Simulation summary

Calculations on Ge substituting for Al in ScTiCu4GaAl [P4/mmm] (1 in 4) with r2SCAN+SOC (remark: doubtful: it includes the strain energy of another functional's geometry) yield a ΔE_sub of 0.73 eV.

With PET-MAD-S 1.6 (machine-learned potential), we obtain for the point defect Si_{Sb} (next to 2 Au and 3 Se) in AuSb3Se3 [No. 11] (1 in 12) a ΔE_sub of 0.31 eV.

Calculations on N substituting for S (site 2 of 3) in Li3PS4 [Pmn21] (1 in 16) with HSE06 hybrid DFT yield a ΔE_sub of 2.49 eV.

With PET-MAD-S 1.6 (machine-learned potential), we obtain for the point defect Ti_{Ta} in TaW2Mo3 [No. 123] (1 in 4) a ΔE_sub of -0.14 eV.

Calculations on the point defect Cd_{Al} in AlSBr [No. 12] (1 in 12) with PET-OMat-S+D3(BJ) (machine-learned potential) yield a ΔE_sub of 2.07 eV.

With DFT-LDA, we obtain for P substituting for Te (site 1 of 2) in Sc5BiTe4 [C2/m] (1 in 12) (remark: doubtful: it includes the strain energy of another functional's geometry) a ΔE_sub of -1.41 eV.

Calculations on the point defect Y_{Ti} in C15 TiCo2 (1 in 8) with PET-OMat-S (machine-learned potential) yield a ΔE_sub of 0.82 eV.

With BLYP, we obtain for Zn substituting for Ge in V5B2Ge [Fmmm] (1 in 4) (remark: doubtful: it includes the strain energy of another functional's geometry) a ΔE_sub of 1.62 eV.

With DFT (PBEsol), we obtain for the point defect N_{C} in Zr3AlC2 MAX phase (1 in 16) a ΔE_sub of -2.19 eV.

Calculations on the point defect Sc_{Pd} (site 1 of 2) in D022 NbPd3 [No. 139] (1 in 27) with optPBE-vdW (remark: doubtful: it includes the strain energy of another functional's geometry) yield a ΔE_sub of 0.11 eV.

Calculations on the point defect Sn_{Ru} in ordered RuCl2.5I0.5 [No. 38] (1 in 8) with PET-OMat-S (machine-learned potential) (remark: doubtful: it includes the strain energy of another functional's geometry) yield a ΔE_sub of -0.72 eV.

Calculations on the point defect S_{P} in ordered ZnSnP0.5As1.5 [No. 5] (1 in 4) with DFT (PBEsol) (remark: doubtful) yield a ΔE_sub of -0.09 eV.